DFT results

Compound	Space group	Functional	net magnetic moment μ [μB/atom]
MgNi2O3	No. 71	DFT (r2SCAN)	0.67